| Crystal | System | Method | Remark | Result |
|---|---|---|---|---|
| pristine (1̄11) facet of monoclinic-phase HfO₂ | ordered monolayer of the phosphonic acid C11H26NO3P (R-PO(OH)2 → RPO3H* + H*, R = 11-aminoundecyl, H* on a surface anion), 2.29 molecules per nm², 1 per cell | rev-vdW-DF2 | not checked against measurements; protons moved, so the layer isn't quite the equation's product | reaction energy per molecule (from the uncoated surface and the gas, negative if favourable) -4.40 eV; reaction energy per area (from the uncoated surface and the gas, negative if favourable) -10.1 eV/nm² |
| gas-phase dissociative electron attachment e⁻ + InMeBr → InBr⁻ + CH3 | - | B2GP-PLYP-D3(BJ)//ωB97X-D3(BJ) | not checked against measurements | thermochemical threshold energy at 0 K 0.01 eV |